First-principles data

tetragonal PtCd₃Se₃Te [P4/mmm] / r²SCAN (remark: doubtful) / density of states within about 0.2 eV of the Fermi level: 0.232 states/eV per atom
Ti₃S₅Se, 2D slab / GGA-PBEsol (remark: doubtful) / density of states within about 0.2 eV of the Fermi level: 0.203 states/eV per atom
tetragonal CoRuSi₂ [P4mm], at a pressure of 12 GPa / GGA-PBEsol / density of states within about 0.2 eV of the Fermi level: 0.572 states/eV per atom / mean Fermi velocity: 2.847 10⁵ m/s
orthorhombic TaNbAsP [Imm2] / rSCAN / density of states within about 0.2 eV of the Fermi level: 0.164 states/eV per atom
monoclinic Ru₂GeSi [P2₁/m] / MS2 / density of states within about 0.2 eV of the Fermi level: 0.665 states/eV per atom
rhombohedral PbCdTe₂ [R3̄m], (0001) in-plane biaxial strain of -0.5% / GGA-PBE (remark: doubtful) / density of states within about 0.2 eV of the Fermi level: 0.100 states/eV per atom
trigonal ReSeTe [P3̄m1] / r²SCAN+rVV10 / density of states within about 0.2 eV of the Fermi level: 0.449 states/eV per atom / spin polarisation near the Fermi level: 73.84 % / largest spin moment on one atom: 1.040 μB
Fe2PtNi5 [Cmmm] / GGA-PBE / density of states within about 0.2 eV of the Fermi level: 0.763 states/eV per atom / spin polarisation near the Fermi level: -58.55 % / largest spin moment on one atom: 2.925 μB